When Cl–H bond scission in adsorbed HCl to give adatoms on oxygen-precovered Ir(111) (5.8 O atoms/nm²) (1.03 nm² surface supercell) is calculated with RPBE//rev-vdW-DF2 (remark: not checked against measurements; an adsorbed state may be short-lived), the reaction energy with each species adsorbed separately is -0.59 eV.
When *C2H5 → *CH3CH + *H over Mo(321) is calculated with r2SCAN+rVV10//rev-vdW-DF2 (remark: not checked against measurements), the reaction energy with each species adsorbed separately is -0.12 eV.
We ran optB88-vdW//rev-vdW-DF2 on the reaction CoCp(CO)* → Co(Cp)* + CO* on Co/Si-terminated CoSi(100) (remark: this method puts whole depositions too far uphill) and found that its reaction energy with each species adsorbed separately is -0.66 eV.
We ran rev-vdW-DF2//r2SCAN+rVV10 on the reaction RuCpEt(CO)2 → Ru(C5H5)Et(CO)* + CO (RuCpEt(CO)2 = dicarbonyl(cyclopentadienyl)(ethyl)ruthenium) at a full inhibitor layer of (dimethylamino)trimethylsilane (bound by SiMe3(NMe2) + H* → SiC3H9* + C2H7N; 0.7 per nm²) on methyl-terminated amorphous SiO2 with residual OH (2.8 Si-CH3 and 1.4 OH per nm²), a model of SiOCH (1.45 nm² surface unit cell) (remark: not checked against measurements; one patch of a glass that a learned potential made; the separated products may be too high; the slab may have a lower form) and found that its E(separated products) − E(separated reactants) is 1.82 eV.
When the reaction OH* + CF3COOH → O2CCF3* + H2O (surface group's replacement) on hydroxylated (-111) surface of monoclinic ZrO2, bearing 4.5 bridging OH groups per square nanometre (surface cell area 1.33 nm²) is calculated with r2SCAN+rVV10 (remark: not checked against measurements), the reaction energy for the lowest-energy site found, between separated reactants and separated products is -1.31 eV.
When *BCl3 → *BCl2 + *Cl over Cu(111) is calculated with RPBE//rev-vdW-DF2 (remark: not checked against measurements), the reaction energy with each species adsorbed separately is -0.29 eV.
We ran optB88-vdW//rev-vdW-DF2 on the reaction Ni(CH2CCH2)(Cp)* → Ni(Cp)* + CH2CCH2* on Ni-terminated δ-Ni2Si(100) (axes b < a < c) (remark: this method puts whole depositions too far uphill) and found that its reaction energy with each species adsorbed separately is -0.15 eV.
We ran ωB97M-V//r2SCAN+rVV10 on the reaction [C2H5O]* + Ru(tmm)(CO)3 → [C2H5O]Ru(tmm)(CO)2* + CO (Ru(tmm)(CO)3 = tricarbonyl(trimethylenemethane)ruthenium) at a full inhibitor layer of ethanol (bound by EtOH + OH* → C2H5O* + H2O; 5.9 per nm²), less one molecule per cell, on amorphous HfO2 surface bearing 6.7 OH groups per nm² (1.19 nm² surface unit cell) (remark: not checked against measurements; one patch of a glass that a learned potential made) and found that its reaction energy from the separated reactants to the adsorbed products is 1.26 eV and its E(separated products) − E(separated reactants) is 1.66 eV.